DFT results

Crystal, Space group, Case, experiment, Functional, Remark, Result
monoclinic NiSiO3, C2/c, "(001) surface, slab thickness = 9.7 Å", -, HSE06, "doubtful: the cells may differ in a second way, such as a distortion that only some of them made, so their differences needn't come from the stated change", electron affinity 4.05 eV
SrPdNiZn, R3m, -, -, HSE06, -, electronic density of states near the Fermi level (within about 0.2 eV) 0.294 states/eV per atom; average Fermi velocity 8.167 10⁵ m/s
K3ScH5F, P1, -, -, GGA-PBEsol, doubtful: the cell and its end members may not have kept one structure, mixing enthalpy with respect to C2/m K3ScF6 and C2/m K3ScH6 -6.525 meV/atom
tetragonal AgAuScY, P4mm, "(110) surface, slab thickness = 4.9 Å", -, r2SCAN+SOC, -, surface energy 1.11 J m-2
tetragonal Al2Pt2Ba, P4/nmm, "neutral Ba vacancy (V_Ba), 30 atoms per supercell", -, GGA-PBEsol, -, electronic density of states near the Fermi level (within about 0.4 eV) 0.532 states/eV per atom
monoclinic Cd4GeSe6, Cc, "Se-site P (P_Se) (site 1 of 6), substituted fraction x = 1/24", "undoped Cd4GeSe6 (Cc): band gap 1.77 eV (single crystal, direct, photocurrent quantum yield spectra)", HISS, -, computed largest Eg near the Fermi energy 1.883 eV; computed HOMO-LUMO gap 1.883 eV; total spin magnetic moment of the cell 1 μ_B; maximum local spin moment 0.439 μ_B
orthorhombic Sn2Al2GaRhSc3, Amm2, "(010) surface, slab thickness = 17.9 Å", -, HSE06, -, WF 3.86 eV
Ti5Cu3, P4/mmm, "Mg substituting for Ti (site 2 of 3), 1 in 20", -, r²SCAN, -, substitution energy E_sub 0.99 eV
Ca5RhPd4, P4/mmm, -, -, HSE06, -, electronic density of states near the Fermi level (within about 0.2 eV) 0.302 states/eV per atom
trigonal AlIn2AsSb2, P3m1, -, -, HSE06, -, computed HOMO-LUMO gap 0.086 eV
cubic CoMnVSi, F-43m, "(110) surface, slab thickness = 4.0 Å", -, GGA-PBEsol, doubtful, average nearest-neighbor distance 2.284 Å; distance between the top and bottom atomic planes of the slab 2.050 Å; shortest interatomic distance 2.213 Å
hexagonal Al3Ti, P6_3/mmc, -, -, PBEsol+DMFT, -, largest lasting magnetic moment of any d shell in the paramagnetic regime 0.201 μ_B; maximum short-time (τ = 0) d-shell moment 1.673 μ_B
monoclinic ordered Hf0.25Zr0.75N, C2/m, -, -, optB88-vdW, doubtful: it includes the strain energy of another functional's geometry, formation enthalpy -2.01 eV per atom
tetragonal CuNb5, P4/mmm, "(110) surface, slab thickness = 9.3 Å", -, r²SCAN, -, WF 4.46 eV
hexagonal AlTi2, P6_3/mmc, -, -, HSE06, doubtful: it includes the strain energy of another functional's geometry, formation enthalpy -0.35 eV per atom
La2Ag3CuAl4, C222, "Ba substituting for La, 1 in 6", -, AM05, doubtful: it includes the strain energy of another functional's geometry, substitution energy E_sub 1.09 eV
CdIn2GeAs4, I-42m, "(100) surface, 12.0 Å film", -, GGA-PBEsol, -, surface energy 0.92 J m-2
orthorhombic PdK2Te2, Cmc2_1, -, -, HSE06, -, arithmetic mean of the Voigt and Reuss shear moduli 7.77 GPa; VRH Young's modulus 20.94 GPa; Poisson's ratio (Voigt–Reuss–Hill average) 0.348; polycrystalline longitudinal elastic wave velocity vl 2.782 km/s; transverse elastic wave velocity in the polycrystal 1.345 km/s; Debye temperature from elastic constants 138.9 K
LuHOSe, P21/m, "(010) surface, 5.8 Å film", -, TASK, -, computed lowest direct band-gap energy E_dir 4.111 eV
A15 Mo3Ge, Pm-3n, "W substituting for Mo, 4.17% W", -, PBEsol+DMFT, -, largest lasting magnetic moment of any d shell in the paramagnetic regime 0.078 μ_B; maximum short-time (τ = 0) d-shell moment 1.749 μ_B
hexagonal Al3IrCa3Si2, P-62m, "(10-10) surface, slab thickness = 5.9 Å", -, r²SCAN, -, average nearest-neighbor distance 2.751 Å; distance between the top and bottom atomic planes of the slab 5.140 Å; shortest interatomic distance 2.620 Å
rhombohedral Cd7Se3Te4, R3m, "Te-site As (As_Te) (site 1 of 4), substituted fraction x = 1/12", -, HSE06, doubtful, computed largest Eg near the Fermi energy 0.872 eV; total spin magnetic moment of the cell 0.000 μ_B; maximum local spin moment 0.000 μ_B
tetragonal CuPdHf, P4/mmm, -, -, OFR2, doubtful: it includes the strain energy of another functional's geometry, formation enthalpy -0.53 eV per atom
cubic GaPtCoMn, F-43m, -, -, GGA-PBEsol, -, formation enthalpy -0.34 eV per atom
BaSr3In2Ga2O10, P1, -, -, GGA-PBEsol, -, V/N 14.8 Å3/atom
trigonal In3Pt2, P-3m1, -, -, r2SCAN-L, -, electronic density of states near the Fermi level (within about 0.4 eV) 0.252 states/eV per atom
V2MoB4, Immm, -, -, HSE06, doubtful: it includes the strain energy of another functional's geometry, formation enthalpy -0.75 eV per atom
orthorhombic Zn3Sr4Si, Pmm2, -, -, SCAN+rVV10, -, electronic density of states near the Fermi level (within about 0.4 eV) 0.697 states/eV per atom
orthorhombic GaZr3N, Cmcm, -, -, HSE06, doubtful: it includes the strain energy of another functional's geometry, formation enthalpy -1.17 eV per atom
Mg5In, R32, "(10-10) surface, 7.9 Å film", -, HSE06, -, WF 3.59 eV
trigonal Ti6GeSi2, P31m, "Ti-site Hf (Hf_Ti) (11-fold site), substituted fraction x = 1/18", -, r2SCAN+rVV10, -, electronic density of states near the Fermi level (within about 0.4 eV) 0.615 states/eV per atom
trigonal Zn2HgBe3Te6, P3m1, "neutral Te vacancy (V_Te) (next to 3 Be and 1 Hg), 36-atom cell, chemical potentials of the pure elements", -, SevenNet-l3i5 (machine-learned potential), doubtful: a label or description may not fit the structure that was computed, ΔEf 1.56 eV